Computed values

At the GGA-PBE level, a TiTaSi2(100) slab in Immm, orthorhombic (3.6 Å slab) shows a mean distance to the nearest neighbour of 2.552 Å, a distance between the film's outermost nuclei of 1.940 Å and a shortest distance between two atoms of 2.544 Å.
According to GGA-PBEsol, a slab cut parallel to the (001) plane of copper (≈7 Å thick, Cu → Sb substitution at the outermost Cu sites) has a mean distance to the nearest neighbour of 2.525 Å, a height between the outermost atoms of 6.528 Å and a distance from a replaced site to the nearest atom of the rest of the film of 2.975 Å.
At the GGA-PBEsol level, a Hf4CN2(100) slab in I-4m2, tetragonal (4.5 Å slab) shows a mean distance to the nearest neighbour of 2.211 Å, a distance between the film's outermost nuclei of 2.563 Å and a shortest distance between two atoms of 2.151 Å.
At the GGA-PBEsol level, a slab cut parallel to the (11-20) plane of GaAlN2 (≈8 Å thick, Al → Y substitution at the outermost Al sites) shows a mean distance to the nearest neighbour of 1.919 Å, a height between the outermost atoms of 7.038 Å and a distance from a replaced site to the nearest atom of the rest of the film of 2.189 Å.
At the r²SCAN level, an isolated sheet of zirconium trisulphide shows a mean distance to the nearest neighbour of 2.339 Å, a height between the outermost atoms of 5.904 Å, a lattice constant a of 3.649 Å, a lattice constant b of 5.187 Å and a mean distance from Zr to its 8 nearest neighbours of 2.648 Å.
At the GGA-PBE level, the (11-20) surface of LiGaS2 in R3m (5.4 Å film) shows a mean distance to the nearest neighbour of 2.309 Å, a distance between the film's outermost nuclei of 4.536 Å and a shortest distance between two atoms of 2.200 Å.
At the GGA-PBE level, a hcp aluminium(11-20) slab in P63/mmc, hexagonal (4.3 Å slab) shows a mean distance to the nearest neighbour of 2.737 Å, a distance between the film's outermost nuclei of 2.775 Å and a shortest distance between two atoms of 2.724 Å.
At the GGA-PBEsol level, a Ba2OS(11-20) slab in R-3m, rhombohedral (6.2 Å slab) shows a mean distance to the nearest neighbour of 2.696 Å, a distance between the film's outermost nuclei of 4.709 Å and a shortest distance between two atoms of 2.478 Å.
According to GGA-PBEsol, the (010) surface of TiNbSi4 in Amm2 (7.0 Å film) has a mean distance to the nearest neighbour of 2.465 Å, a distance between the film's outermost nuclei of 5.745 Å and a shortest distance between two atoms of 2.369 Å.
According to GGA-PBE, the (11-20) surface of KScSTe in R3m (6.1 Å film) has a mean distance to the nearest neighbour of 2.733 Å, a distance between the film's outermost nuclei of 5.111 Å and a shortest distance between two atoms of 2.430 Å.
According to GGA-PBEsol, the (010) surface of TaNb in Cmmm (9.3 Å film) has a mean distance to the nearest neighbour of 2.756 Å, a distance between the film's outermost nuclei of 6.777 Å and a shortest distance between two atoms of 2.755 Å.
According to GGA-PBEsol, a palladium difluoride(001) slab in Pa-3, cubic (10.5 Å slab) (remark: doubtful: the cells may differ in a second way, such as a distortion that only some of them made, so their differences needn't come from the stated change) has a mean distance to the nearest neighbour of 2.000 Å, a distance between the film's outermost nuclei of 10.25 Å and a shortest distance between two atoms of 1.992 Å.
At the LDA level, a NiAs-type SnCu(10-10) slab (14.1 Å slab) shows a mean distance to the nearest neighbour of 2.538 Å, a distance between the film's outermost nuclei of 12.59 Å and a shortest distance between two atoms of 2.442 Å.
According to GGA-PBEsol, a L12 NbCo3(111) slab in Pm-3m, cubic (4.1 Å slab) has a mean distance to the nearest neighbour of 2.422 Å, a distance between the film's outermost nuclei of 2.012 Å and a shortest distance between two atoms of 2.419 Å.
At the r²SCAN level, an AgLiCl2(10-10) slab in R-3m, rhombohedral (7.5 Å slab) shows a mean distance to the nearest neighbour of 2.441 Å, a distance between the film's outermost nuclei of 6.944 Å and a shortest distance between two atoms of 2.327 Å.
At the GGA-PBE level, a CdSnMoO6(11-20) slab in P312, trigonal (8.0 Å slab) shows a mean distance to the nearest neighbour of 1.927 Å, a distance between the film's outermost nuclei of 7.613 Å and a shortest distance between two atoms of 1.757 Å.
According to GGA-PBEsol, a HfPtSi(010) slab in Pnma, orthorhombic (5.8 Å slab) has a mean distance to the nearest neighbour of 2.506 Å, a distance between the film's outermost nuclei of 4.203 Å and a shortest distance between two atoms of 2.324 Å.
According to GGA-PBEsol, a Nb2CN(001) slab in Pmmn, orthorhombic (18.8 Å slab) has a mean distance to the nearest neighbour of 2.163 Å, a distance between the film's outermost nuclei of 17.15 Å and a shortest distance between two atoms of 2.063 Å.
According to GGA-PBEsol, a vanadium(IV) oxide(001) slab in Pnma, orthorhombic (4.2 Å slab) has a mean distance to the nearest neighbour of 1.819 Å, a distance between the film's outermost nuclei of 2.772 Å and a shortest distance between two atoms of 1.756 Å.
According to GGA-PBE, a PdNi2(100) slab in Immm, orthorhombic (6.6 Å slab) has a mean distance to the nearest neighbour of 2.475 Å, a distance between the film's outermost nuclei of 5.322 Å and a shortest distance between two atoms of 2.435 Å.
At the LDA level, a CdHgAsI(11-20) slab in R3m, rhombohedral (6.7 Å slab) shows a mean distance to the nearest neighbour of 2.602 Å, a distance between the film's outermost nuclei of 5.041 Å and a shortest distance between two atoms of 2.516 Å.
According to GGA-PBEsol, a Sb2AsS2(110) slab in C2/m, monoclinic (11.0 Å slab) has a mean distance to the nearest neighbour of 2.495 Å, a distance between the film's outermost nuclei of 10.93 Å and a shortest distance between two atoms of 2.420 Å.
According to GGA-PBEsol, a hafnium germanate(101) slab in I41/a, tetragonal (8.8 Å slab) has a mean distance to the nearest neighbour of 1.822 Å, a distance between the film's outermost nuclei of 8.250 Å and a shortest distance between two atoms of 1.740 Å.
According to GGA-PBE, a tungsten mononitride(10-10) slab in P63mc, hexagonal (7.6 Å slab) has a mean distance to the nearest neighbour of 1.981 Å, a distance between the film's outermost nuclei of 5.968 Å and a shortest distance between two atoms of 1.925 Å.